First-principles data

r²SCAN-L run on Ti2MoC2Si [P-6m2], neutral Ti self-interstitial, 48-atom supercell finished: electronic DOS in a window of about ±0.4 eV centered on the Fermi energy = 0.402 states/eV per atom
BLYP run on V5S4 [I4/m], Ni substitutional on vanadium (7-fold site), substitution level 1/15 finished: electronic DOS in a window of about ±0.4 eV centered on the Fermi energy = 0.629 states/eV per atom